Simulation summary

DFT (r2SCAN) predicts that a B substitutional on O in ZnO has a d_min(B–O), q = +5 of 1.40 Å, an off-center distance of the B dopant, charge state +5 of 3.08 Å and an off-center distance of the B dopant, charge state +3 of 3.11 Å.